{"compound": "niobium substituted for lithium at the 180° domain wall on the (11-20) plane of LiTaO3 (space group R3c)", "system": "on the Y wall with the defect in charge state +4 at (0.25, 0.25, 0.25) of the paraelectric parent's rhombohedral cell, one defect every 81 Å² of wall", "method": "r2SCAN on r2SCAN+rVV10 geometries", "remark": "not checked against measurements; the periodic cell distorts the wall's potential step; uncorrected for its images' field, which can attract the wall", "binding energy to the wall (positive if they attract) [eV]": 0.046, "size of its energy difference between the two domains [eV]": 0.000}
{"compound": "O vacancy paired with La replacing Hf at a head-to-tail 90° domain wall parallel to (011) in the ferroelectric o-phase (Pca21) of Hf0.5Zr0.5O2", "system": "a twin that exchanges b and c, by the operation (a,c,b), cations ordered in planes that alternate along a, charge +1, defect at (0, 0, 0) and (0.25, -0.25, -0.25) of the non-polar parent's cell, 3-fold O site, one defect per 75 Å² of wall", "method": "PBEsol on r2SCAN+rVV10 geometries", "remark": "not checked against measurements; the periodic cell distorts the wall's potential step; the wall slides freely from some places; uncorrected for its images' field, which can attract the wall", "binding energy to the wall (positive if they attract) [eV]": 0.584}
{"compound": "V-on-Nb substitutional defect at the 180° ferroelectric domain wall parallel to (11-20) in R3c LiNbO3", "system": "on the Y wall with the defect in charge state 0 at (0.5, 0.5, 0.5) of the paraelectric parent's rhombohedral cell, one defect every 82 Å² of wall", "method": "r2SCAN+rVV10", "remark": "not checked against measurements", "binding energy to the wall (positive if they attract) [eV]": 0.003, "size of its energy difference between the two domains [eV]": 0.000}
{"compound": "Fe substituting for Al at the 180° domain wall on (10-10) in wurtzite AlN", "system": "IDB* (zigzag) domain wall, total defect charge q = 0, one per 93 Å² of wall area", "method": "HSE06 on r2SCAN+rVV10 geometries", "remark": "not checked against measurements", "binding energy to the wall (positive if they attract) [eV]": 0.020, "size of its energy difference between the two domains [eV]": 0.000}
{"compound": "O substituting for N at the 180° domain wall on (21-30) in wurtzite AlN", "system": "an IDB* broken by a kink at every 2.5 cells, which steps forward by shifting these kinks along, carrying one defect of charge +1 on every 82 Å² of wall", "method": "HSE06 on r2SCAN+rVV10 geometries", "remark": "not checked against measurements; uncorrected for its images' field, which can attract the wall", "binding energy to the wall (positive if they attract) [eV]": 0.145, "size of its energy difference between the two domains [eV]": 0.000}
{"compound": "(Mg_Al + Hf_Al) pair at the 180° (10-10) DW in wz-AlN", "system": "zigzag IDB* with a defect of charge 0 per 93 Å² of wall, located at (0.333, 0.667, 0) and (-0.333, 0.333, -0.5) in non-polar parent coordinates", "method": "r2SCAN+rVV10", "remark": "not checked against measurements", "binding energy to the wall (positive if they attract) [eV]": 0.047, "size of its energy difference between the two domains [eV]": 0.071}
{"compound": "B substituting for Al paired with O substituting for N at the 180° domain wall on (10-10) in wurtzite AlN", "system": "zigzag IDB* with a defect of charge +1 per 93 Å² of wall, located at (0.333, 0.667, 0) and (0.333, 0.667, -0.5) in non-polar parent coordinates", "method": "LDA on r2SCAN+rVV10 geometries", "remark": "not checked against measurements; uncorrected for its images' field, which can attract the wall", "binding energy to the wall (positive if they attract) [eV]": -0.002, "size of its energy difference between the two domains [eV]": 0.415}
{"compound": "substitutional Mg on the Zn site with a paired O vacancy at the 180° domain boundary on the (21-30) plane in wurtzite ZnO", "system": "IDB* wall with one kink per 2.5 unit cells, moving by kink propagation, q = 0, defect sites (0.333, 0.667, 0) and (0.333, 0.667, -0.5) in the non-polar parent cell, wall area per defect 89 Å²", "method": "LDA on r2SCAN+rVV10 geometries", "remark": "not checked against measurements", "binding energy to the wall (positive if they attract) [eV]": 0.106, "size of its energy difference between the two domains [eV]": 0.458}